A neutral Vac_{Mg} center in Fr1 Li1 Mg1 Te2 in #119 (25-site supercell) was studied in DFT (LDA), where its theoretical widest gap near the Fermi level equals 1.964 eV and its theoretical gap between filled and empty levels equals 0.000 eV.
Within DFT-r2SCAN, a neutral Zr_{Au} center (next to 5 Au, 1 Sc and 4 Zr) in Au6 Sc1 Zr2 in #12 (27-site supercell) is found to have a mean outward shift of the defect site's first shell of neighbours of 0.033 Å and a largest shift of a host atom of 0.180 Å.
Within DFT-HSE06, the (100) surface of Ag2GeS3 in Imm2 (7.6 Å film) is found to have an ionization potential of 6.4 eV.
Within r²SCAN+D3(BJ)-ATM, In substituting for Ti in ZnTiN2 in Pna21 (1 in 8) is found to have a substitution energy of 5.7 eV.
Within DFT-HSE06, Sc5RhIn4 in P4/mmm is found to have a theoretical band gap of 0.0 eV.
Within DFT-r2SCAN, an Ag_{Po} center in Hg2 Po1 Te1 in #123 (site fraction 1/8) (remark: doubtful) is found to have a substitution energy of 0.4 eV.
MgSc2B6 in P6/mmm was studied in TM, where its density of states within about 0.4 eV of the Fermi level equals 0.234 states/eV per atom.
Co6 Ge1 V1 in #123 was studied in PBEsol+DMFT, where its largest lasting moment of a d shell in the paramagnet equals 0.864 μB and its largest instantaneous moment of a d shell equals 1.879 μB.
Within DFT-r2SCAN, Ir1 Ru1(001) in #51 (t_film = 18.8 Å) is found to have a surface energy of 3.0 J/m².
Ba2Pt2Au2BiAsSb2 in Pm was studied in WC (remark: doubtful: it includes the strain energy of another functional's geometry), where its energy of formation equals -0.7 eV per atom.
Cu1 La3 O6(110) in #10 (t_film = 6.3 Å) was studied in r²SCAN+D3(BJ)-ATM, where its electron affinity equals 4.0 eV.
Co3 In1 O8 Tl1 in #8 was studied in DFT-PBEsol, where its energy of mixing from Co3In2O8 and Co3Tl2O8 in the C2/m structure equals 5.608 meV/atom, its Poisson's ratio (Hill average) equals 0.339, its longitudinal speed of sound in a polycrystal equals 5.890 km/s, its transverse speed of sound in a polycrystal equals 2.907 km/s and its elastic Debye temperature equals 441.3 K.